DFT results

O vacancy carrying 2 added H near the interface of an Al2O3 layer on As-terminated GaAs(001), 1.8 Å into the amorphous Al2O3 from interface 1, the upper (001) face of GaAs terminated in arsenic, against Al2O3 | TASK (remark: one site in one model; shallow levels aren't counted) | stable charge across the gap of GaAs 0.00 e